Simulation summary

Q: What does r2SCAN+rVV10 give for CH4 adsorbed on Mo(110), with half a layer of O in threefold hollows (2×1) (coverage 0.89 per nm², intact)?
A: The shortest nonbonded H···Mo distance between adsorbate H and surface Mo is 3.17 Å and the maximum change in C–H bond length upon adsorption is 0.005 Å.

Q: What does RPBE//r2SCAN+rVV10 give for the etch step (*O)SnF3 + HCl(g) → *OH + SnClF3(g) (HCl breaking the last Sn-O back bond; once the site has reacted with 2 HF; Sn in place of the reacting Si atom; the site also has a dative bond to *OH) on low-cristobalite SiO2(101) carrying 4.9 single silanol (≡Si–OH) sites per nm² (1.63 nm² surface cell) (remark: r2SCAN+rVV10 missed its lab check on barriers; the products lie above the transition state; the saddle covers only part of the step)?
A: The energy barrier from the adsorbed reactants to the transition state is 1.15 eV, the energy of the transition state with respect to the infinitely separated reactants is 1.02 eV and the max(E_later − E_earlier) over all pairs of states on the reaction pathway, desorption included is 1.15 eV.

Q: What does r2SCAN with HSE06 band edges give for the Mn_i defect in 4H-SiC in No. 186 (remark: a lower state may be missing; less sure for a partly filled d or f shell; the host's gap may be too narrow)?
A: The ε(2+/+) − Ev is 0.98 eV and the Ec − ε(2+/+) is 2.15 eV.

Task: estimate the transition-state theory on optB88-vdW//r2SCAN+rVV10 result for the reaction C4H10O3P* → C4H9* + HO3P* at a full inhibitor layer of butylphosphonic acid (bound by BuPO3H2 → PC4H10O3* + ½ H2; 5.4 per nm²) on Cu(111) (clean surface) (1.48 nm² supercell) (remark: r2SCAN+rVV10 missed its lab check on layers' densities and losses; a higher saddle may lie on the way; a surface atom is also pulled from its site; faster ways of decomposing weren't searched; other bonds change too; the product can fall back, so it assumes a further step that takes 1 s; the products may lie far above their lowest places; with estimated vibrations).
Answer: lg(r_net / s⁻¹) per site, competing pathways excluded, T = 150 °C -28.9, lg(r_net / s⁻¹) per site, competing pathways excluded, T = 250 °C -23.4, lg(r_net / s⁻¹) per site, competing pathways excluded, T = 350 °C -19.6 and lg(r_net / s⁻¹) per site, competing pathways excluded, T = 450 °C -16.9